| Compound | Space group | Functional | Formation enthalpy [eV atom⁻¹] |
|---|---|---|---|
| O3V7 | #12 | r2SCAN | -1.3 |
| Au4N3Ti4 | #166 | r2SCAN | -1.2 |
| Cl3La2N | #72 | r²SCANh | -2.6 |
| U3Ni4Ge4 | Immm | r2SCAN | -0.5 |
| SiTe2Zr4 | #140 | PBE | -0.8 |
| Fe2Ge3As3 | C2 | r2SCAN | 0.1 |
| Al4Nb | #87 | r2SCAN | -0.3 |
| telluronevskite (Bi3TeSe2) | P-3m1 | r²SCAN+D4 | -0.3 |
| Cu2Si2Y | #139 | PBE | -0.6 |
| Cl3H4NNb | #11 | r²SCAN+rVV10 | -0.9 |
| Ba2CoO7Si2 | #15 | r²SCAN+U | -3.0 |
| Co2CrTaO6 | R3 | r²SCAN+U | -2.2 |
| BaCuSF | P4/nmm | PBE | -2.1 |
| thallium jarosite (Fe3H6O14S2Tl) | - | r2SCAN | -1.4 |
| NbN2 | P21/c | r2SCAN | -0.7 |
| ilmenite-type ZnSnO3 | R-3 | r²SCANh | -1.7 |